First-principles data

thermal ALD of Mo on Mo(110) from MoOCl3, then CH3OH (doses: 10 Pa for 2 s then 100 Pa for 10 s, with 5 s purges) was studied in a mean-field microkinetic model on RPBE//rev-vdW-DF2 (worse than guessing on published processes) (remark: this model missed its lab check; saturation is unsure, as dense layers rebuild the surface; no growth of Mo; that may be false, as this functional puts deposition too far uphill), where its net Mo growth per cycle at 100 °C equals 0.00 atoms/nm² and its net Mo growth per cycle at 300 °C equals 0.00 atoms/nm².